DFT results

crystal	space group	case	method	remark	result
VIn₃Al₈Sb₁₂(100) surface	P1	-	r2SCAN+rVV10	-	surface energy 0.79 J/m²
CrB-type CaSi(010) surface	Cmcm	-	r²SCAN	on (010), N next to Ca, H to Ca and Si	barrier to splitting adsorbed NH3 in r2SCAN 0.80 eV; barrier to splitting gaseous NH3 in r2SCAN 0.11 eV; energy of NH3's fragments side by side in r2SCAN -0.57 eV; transition-state energy for splitting NH3 in r2SCAN 0.106 eV
CoNi3Si4	Pm	(011) surface	r²SCAN	-	adsorption energy of H by r2SCAN -0.70 eV; adsorption energy of NH2 by r2SCAN -1.13 eV; adsorption energy of H less that of NH2 by r2SCAN 0.43 eV
WBe₁₂(111) surface	I4/mmm	-	r²SCAN	-	surface energy 2.55 J/m²